Computed values

Within transition-state theory on PBEsol, a single Sb adatom on Rh(110) (remark: the same calculation in r2SCAN+rVV10 missed its lab check on barriers; the prefactor is assumed, and may be tenfold off) is found to have an adatom-surface atom exchange rate per path at 25 °C of 5.3e-08 s⁻¹, an adatom-surface atom exchange rate per path at 100 °C of 0.00044 s⁻¹, an adatom-surface atom exchange rate per path at 250 °C of 13 s⁻¹ and an adatom-surface atom exchange rate per path at 400 °C of 3900 s⁻¹.
a single Sb adatom on Pd(100) was studied in transition-state theory on r2SCAN+rVV10 with PBEsol's prefactor (remark: this method missed its lab check on barriers; the slab's magnetism may be an artefact; the prefactor is assumed, and may be tenfold off), where its adatom-surface atom exchange rate per path at 25 °C equals 2.6e-05 s⁻¹, its adatom-surface atom exchange rate per path at 100 °C equals 0.071 s⁻¹, its adatom-surface atom exchange rate per path at 250 °C equals 580 s⁻¹ and its adatom-surface atom exchange rate per path at 400 °C equals 85000 s⁻¹.
Within transition-state theory on r2SCAN+rVV10, a lone Cu atom adsorbed on Al(111) with both in-plane lattice constants expanded by 3% (remark: not checked against measurements; the prefactor is assumed, and may be tenfold off) is found to have an adatom-surface atom exchange rate per path at 25 °C of 3.5e+08 s⁻¹, an adatom-surface atom exchange rate per path at 100 °C of 2.1e+09 s⁻¹, an adatom-surface atom exchange rate per path at 250 °C of 1.7e+10 s⁻¹ and an adatom-surface atom exchange rate per path at 400 °C of 5.2e+10 s⁻¹.
Within transition-state theory on r2SCAN+rVV10, a single Co adatom on Zn(0001) (remark: this method missed its lab check on barriers; the adatom is metastable, as it's lower once it enters or rearranges the surface; functionals disagree on its spin; the prefactor is assumed, and may be tenfold off) is found to have an adatom-surface atom exchange rate per path at 25 °C of 61000 s⁻¹, an adatom-surface atom exchange rate per path at 100 °C of 2.2e+06 s⁻¹, an adatom-surface atom exchange rate per path at 250 °C of 1.3e+08 s⁻¹ and an adatom-surface atom exchange rate per path at 400 °C of 1.2e+09 s⁻¹.
Within transition-state theory on RPBE with r2SCAN+rVV10's prefactor, a single adatom of Ru on Ta(110) with one quarter of its top-layer sites taken by Sb (remark: not checked against measurements; the adatom is metastable, as it's lower once it enters or rearranges the surface; probably depends on the cell's size; the added element's arrangement is assumed; the prefactor is assumed, and may be tenfold off) is found to have an adatom-surface atom exchange rate per path at 25 °C of 400 s⁻¹, an adatom-surface atom exchange rate per path at 100 °C of 38000 s⁻¹, an adatom-surface atom exchange rate per path at 250 °C of 6.8e+06 s⁻¹ and an adatom-surface atom exchange rate per path at 400 °C of 1.2e+08 s⁻¹.
Within transition-state theory on PBEsol with r2SCAN+rVV10's prefactor, a single Ni adatom on Cu(100) under 1.5% of biaxial tension (remark: not checked against measurements; the prefactor is assumed, and may be tenfold off) is found to have an adatom-surface atom exchange rate per path at 25 °C of 250 s⁻¹, an adatom-surface atom exchange rate per path at 100 °C of 28000 s⁻¹, an adatom-surface atom exchange rate per path at 250 °C of 5.8e+06 s⁻¹ and an adatom-surface atom exchange rate per path at 400 °C of 1.1e+08 s⁻¹.
a single Nb atom adsorbed on Pt(100) was studied in transition-state theory on RPBE with r2SCAN+rVV10's prefactor (remark: the same calculation in r2SCAN+rVV10 missed its lab check on barriers; the adatom is metastable, as it's lower once it enters or rearranges the surface; the prefactor is assumed, and may be tenfold off; only a scale, as the barrier is under 3 kT), where its adatom-surface atom exchange rate per path at 400 °C equals 2.2e+11 s⁻¹.